[r2SCAN] As dangling bond (backed by two Ga and one As) with added H near the interface of Al2O3 on As-terminated GaAs(001), 1.2 Å from interface 2 on the GaAs side, bottom As-terminated GaAs(001) surface in contact with Al2O3 (remark: one site in one model; this method missed its lab check): As-H bond length (charge state 0) = 1.514 Å, harmonic As-H stretch wavenumber (charge state 0) = 2173 cm-1, anharmonic As-H stretch wavenumber (charge state 0) = 2108 cm-1, harmonic As-D stretch wavenumber (charge state 0) = 1547 cm-1, anharmonic As-D stretch wavenumber (charge state 0) = 1514 cm-1
[r2SCAN] As dangling bond (backed by three Ga) with added H near the interface of HfO2 on GaAs(110), d = 0.9 Å into GaAs, measured from interface 1 (HfO2 on the upper (110) face of GaAs) (remark: one site in one model; this method missed its lab check): As-H bond length (charge state 0) = 1.514 Å, harmonic As-H stretch wavenumber (charge state 0) = 2180 cm-1, anharmonic As-H stretch wavenumber (charge state 0) = 2110 cm-1, harmonic As-D stretch wavenumber (charge state 0) = 1553 cm-1, anharmonic As-D stretch wavenumber (charge state 0) = 1517 cm-1